1. SnCoMn2 (Imm2, orthorhombic): r2SCAN average volume per atom 15.1 Å^3/atom
2. Ta2Hf2C2SbP (P-6m2, hexagonal): PBEsol average volume per atom 14.9 Å^3/atom